Formula	Space group	Case	experimental value	Method	Result
monoclinic BaC2O5 (barium pyrocarbonate)	No. 7	-	-	hybrid DFT (HSE06)	volume 14.5 Å³ per atom
tetragonal Ru4AlSi3	No. 123	spin-orbit: if heavy	-	phonons alone in r²SCAN, at 300 K	phonon-limited resistivity at 300 K 5.32 μΩ cm; mean free path of electrons at 300 K in r2SCAN, with any correction for spin-orbit coupling 31.4 nm
hexagonal NF3 (nitrogen(III) fluoride)	No. 186	(0001)-oriented surface	-	r²SCAN+rVV10	surface energy 0.09 J/m²
MoRe	P42/mmc	-	MoRe (phase not stated): superconducting temperature = 7.8 K	isotropic Eliashberg theory in r²SCAN	superconducting temperature by isotropic Eliashberg theory in r2SCAN 16.9 K
Hf2Al4C5	R-3m	-	-	r²SCAN+D4	density 6.76 g/cm³; energy above competing phases 20 meV/atom; states at Fermi level 0.16 per eV per atom
hexagonal Pb3Se2S	No. 194	-	-	r²SCAN+rVV10	computed band gap 0.36 eV
rhombohedral TlScSe2	No. 166	-	-	hybrid DFT (HSE06)	computed band gap 1.06 eV
cubic LiPtIn2	No. 225	-	-	DFT (r2SCAN)	volume 17.5 Å³ per atom